Simulation summary

With PBEsol, we obtain for an atomically thin sheet of WTe2 (tungsten(IV) telluride) (in-plane ε_xx = ε_yy = +1%) a ΔE vs. the undeformed cell of 2.302 meV/atom and a mean normal membrane stress (tension positive) of 1.073 N/m.
As measured, unstrained CuBr (γ, cubic, F-43m) has a band gap of 3.08 eV (direct, at low temperature). With GW (G0W0@PBE), we obtain for zinc-blende copper monobromide ((111) biaxial strain, ε = +2%) a computed minimum direct band gap of 1.184 eV.